DFT results

[transition-state theory on r²SCAN+rVV10 (no better than guessing on published processes)] bare Ru(0001) versus amorphous HfO2 with 6.7 OH per nm², initial uptake of HfCl4 after the inhibitor pentanenitrile (100 Pa; a layer with a one-molecule gap in each cell wherever it stays), precursor at 10 Pa (remark: this method missed its lab check on sticking probabilities; first steps on ideal surfaces, not a film's selectivity; one patch of a glass that a learned potential made; this approach missed its lab check on selectivity; uptake on HfO2 may be too high; uptake on Ru(0001) may be too high): decadic logarithm of the uptake rate ratio r(Ru(0001))/r(HfO2) at 150 °C = 0.0, decadic logarithm of the uptake rate ratio r(Ru(0001))/r(HfO2) at 250 °C = 0.0, decadic logarithm of the uptake rate ratio r(Ru(0001))/r(HfO2) at 350 °C = 0.0